Computed values

Calculations on Mg_Ba in rhombohedral BaTiO3 (sublattice concentration 1/9) with r2SCAN yield a substitution energy of 2.79 eV. With mBEEF, we obtain for Cs substituting for Ba in NaBa3RuO6 in R-3c (1 in 12) (remark: not the ground state; doubtful: it includes the strain energy of another functional's geometry) a substitution energy of 4.24 eV. Calculations on P substituting for As in Co4AsSb3 in Pmm2 (1 in 4) with r2SCAN yield a substitution energy of -0.23 eV. Calculations on Al_Ir in CuNiIrS4 in Imma, orthorhombic (sublattice concentration 1/4) with HSE06 yield a substitution energy of -1.52 eV. Calculations on Sr substituting for K in Fr2KAlCl6 in Fm-3m (1 in 4) with PET-MAD-S 1.6 (machine-learned potential) yield a substitution energy of 0.13 eV. Calculations on Cd_Cu in YScAgCu in P4mm, tetragonal (sublattice concentration 1/8) with r2SCAN+SOC (remark: doubtful: it includes the strain energy of another functional's geometry) yield a substitution energy of 0.01 eV. With r2SCAN, we obtain for S_C in 211 MAX phase Ti2AlC (sublattice concentration 1/8) a substitution energy of 0.13 eV. With SevenNet-0 (machine-learned potential), we obtain for Cl_O (next to 2 Ti) in Sr3NbTi2O9 in P-3m1, trigonal (sublattice concentration 1/27) a substitution energy of 3.17 eV. Calculations on Ba_La (14-fold site) in La5AgPb3 in P6_3/mcm, hexagonal (sublattice concentration 1/20) with MACE-MPA-0 (machine-learned potential) yield a substitution energy of 0.42 eV. Calculations on Pb_Bi in IrBiSe in P2_13, cubic (sublattice concentration 1/8) with r2SCAN+rVV10 (remark: doubtful) yield a substitution energy of 0.65 eV. Calculations on Bi_Ge in SnPtGe in F-43m, cubic (sublattice concentration 1/8) with SCAN+rVV10 (remark: doubtful: it includes the strain energy of another functional's geometry) yield a substitution energy of 1.16 eV. With BEEF-vdW, we obtain for Cr substituting for V (site 2 of 3) in Ba5V5O14 in P-3m1 (1 in 5) a substitution energy of 1.03 eV.